Simulation summary

* trigonal Rb<sub>2</sub>Au<sub>7</sub> (P-3m1, #164): r2SCAN modulus of rigidity (G) 20 GPa, elastic modulus 55 GPa
* Ir6Al7Si5 (Cm), no spin: r2SCAN ρ 9.31 g cm⁻³, E<sub>coh</sub> 5.79 eV per atom, total density of states (TDOS) at E<sub>F</sub> 0.255 per eV per atom